Computed values

According to r2SCAN shifted to the HSE06 gap, SrSe2O5 (No. 2) has a direct optical absorption onset E_onset at 1 μm⁻¹ of 4.80 eV, a computed absorption threshold measured from the band-gap energy of 0.06 eV, a direct optical absorption onset E_onset at 10 μm⁻¹ of 5.00 eV, an α at 589 nm (direct transitions only) of 0.00 per μm and a photovoltaic efficiency limit of a 0.5 μm film from direct optical transitions of 0.0 %. According to r²SCAN, Ti4CuAg (No. 123) has a reflectance at 450 nm of 58 %, a reflectance at 550 nm of 62 %, a reflectance at 633 nm of 61 % and a reflectance at 650 nm of 61 %. According to r²SCAN, Ca3RhC4 (No. 12) has a Ca 3d PDOS at EF (states/eV/Ca atom) of 0.26, a Rh 4d PDOS at EF (states/eV/Rh atom) of 0.19 and a C 2p PDOS at EF (states/eV/C atom) of 0.21. According to r2SCAN+rVV10, K3Ag3Nb2S8 (C2/c) has a n(K 3p) per atom summed over filled states of 6.0, an occupied K 3p band center relative to the valence band maximum of -13.37 eV, a n(Ag 4d) per atom summed over filled states of 9.7, an occupied Ag 4d band center relative to the valence band maximum of -3.61 eV, a n(Nb 4d) per atom summed over filled states of 4.0 and a n(S 3p) per atom summed over filled states of 4.7.